Computed values

We ran DFT (r2SCAN) on tetragonal Hf5Ru3 in P4/mmm, no. 123 and found that its total magnetic moment per atom is 0.00 μ_B/atom.